RuPd [P-3m1], superlattice, 3/3 stacking; PBE; density of states within about 0.4 eV of the Fermi level: 1.228 states/eV per atom; Drude plasma energy (mean over directions): 6.042 eV; Drude plasma energy (in the basal plane): 6.740 eV; Drude plasma energy (along c): 4.318 eV; resistivity times mean free path, ρλ (mean over directions): 6.170 10⁻¹⁶ Ω m²; resistivity times mean free path, ρλ (in the basal plane): 5.001 10⁻¹⁶ Ω m²
SrMgZnN2 [P2/m], 1 + 1 superlattice; PET-OMat-S (machine-learned potential); shear modulus (Hill average): 70.27 GPa; Young's modulus (Hill average): 170.7 GPa; Poisson's ratio (Hill average): 0.215; longitudinal speed of sound in a polycrystal: 6.357 km/s; transverse speed of sound in a polycrystal: 3.831 km/s; elastic Debye temperature: 520.3 K
ordered ZrSSe0.25Te0.75 [Cm]; PBEsol; mean distance from Zr to its 6 nearest neighbours: 2.694 Å
MnBi2Te4, free-standing 2D crystal, bilayer, parallel stacking, Te over Te; PET-OMat-S+D3(BJ) (machine-learned potential); binding energy of the two layers: 0.213 J/m²
LiMg [P-3m1], 4 + 4 superlattice; PBEsol; density: 1.212 g/cm³; lattice constant a: 3.138 Å; lattice constant c: 20.09 Å; mean distance from Mg to its 12 nearest neighbours: 3.133 Å
ScBiSe2Te, sheet, two layers, turned 180°, Te over a deeper Se; LDA; work function: 6.39 eV
Co2PtCu [P2/m]; PBEsol; calculated band gap: 0.00 eV
α-ThSi2-type lanthanum disilicide; PBE; lattice constant a: 4.343 Å; lattice constant c: 13.83 Å; density: 4.967 g/cm³; mean distance to the nearest neighbour: 2.620 Å; mean distance from Si to its 3 nearest neighbours: 2.409 Å [expt.: a = 4.31 Å, density 4.95 g/cm³ (ThSi2 type, X-ray density)]